{"formula": "CuAu-ordered GaAlAs2", "sg": "P-4m2", "case": "C on Ga's site, an ordered alloy", "xc": "HSE06", "closest carbon–arsenic distance, charge state +1 [Å]": 2.10, "displacement of C from the lattice site in charge state +1 [Å]": 0.01, "closest carbon–arsenic distance, charge state 0 [Å]": 2.13, "displacement of C from the lattice site in charge state 0 [Å]": 0.01, "closest carbon–arsenic distance, charge state -1 [Å]": 2.01, "displacement of C from the lattice site in charge state -1 [Å]": 1.19}